crystal  symmetry  system  functional  remark  result
YbLiAs  Pnma  (101) facet, top layer Li, then As  DFT (r2SCAN)  -  mean tensile surface stress (τ11 + τ22)/2 1.2 N/m
CaF2  Fm-3m  La on Ca's site next to a vacancy of Ca  hybrid DFT (HSE06)  the host may rearrange around La_Ca–v_Ca(+1)  (+/0) thermodynamic transition level above the valence band edge 1.22 eV; (+/0) thermodynamic transition level below the conduction band edge 8.23 eV
C2H4CuN8O2  P-1  (10-1) facet, top layer H, then N, from the bulk band edges  hybrid DFT (HSE06)  -  ionisation energy 8.1 eV
1:2 ordered perovskite barium magnesium niobium oxide  -  niobium vacancy  r²SCAN with HSE06 band edges  -  (0/−) thermodynamic transition level above the valence band edge 1.60 eV; (0/−) thermodynamic transition level below the conduction band edge 2.67 eV; (−/5−) thermodynamic transition level above the valence band edge 2.32 eV; (−/5−) thermodynamic transition level below the conduction band edge 1.95 eV
tetradymite-type Bi2TeSe2  -  (01-111) facet, top layer Se, then Bi and Te  r²SCAN+rVV10  -  filled surface-state level above Ev 0.12 eV; mean tensile surface stress (τ11 + τ22)/2 0.2 N/m
La6BiO12  R-3  (21-34) surface, ending in 2 O over LaO  DFT (r2SCAN)  -  mean tensile surface stress (τ11 + τ22)/2 0.5 N/m
Zn2CaSb2  P-3m1  lithium substituting for calcium, at the chemical potential limit most favorable to the defect  r²SCAN+rVV10 with HSE06 band edges  -  formation energy for EF in the middle of the band gap -0.09 eV
NaP15  P-1  phosphorus vacancy, Wyckoff 2i, x = 0.11, y = 0.91, z = 0.35, growth conditions giving the defect its lowest formation energy  r²SCAN+rVV10 with HSE06 band edges  further charges may be stable  defect formation energy at the valence band maximum (q = +1) 0.46 eV; defect formation energy at the valence band maximum (q = 0) 1.74 eV; defect formation energy at the valence band maximum (q = -1) 3.15 eV